Crystal & Case & Theory & Remark & Energy change on moving a substitutional solute atom from bulk MoSi$_2$ to the SiC fracture surface [eV] \\
\hline
Ti on the Si site at the tetragonal MoSi$_2$(110)/Si-terminated 3C-SiC(111) coincidence interface & Γ = 1/0.71 atoms/nm², 4:9 interface supercell, twisted by 0.1°, SiC lattice strained -2% and -2.3% & r2SCAN & not checked against measurements; an idealized interface, with no sites tried inside the SiC; includes a transfer of charge that parted faces wouldn't have & 0.09 \\